DFT results

Within RPBE//rev-vdW-DF2, an adlayer of NO on the Al-terminated (100) surface of NiAl (1.0 nm² cell) (remark: not checked against measurements; at best metastable in rev-vdW-DF2; lies above a mixture of thinner and denser layers in rev-vdW-DF2) is found to have an average binding energy per adsorbate at 10.0 per nm², with negative meaning bound of -2.39 eV.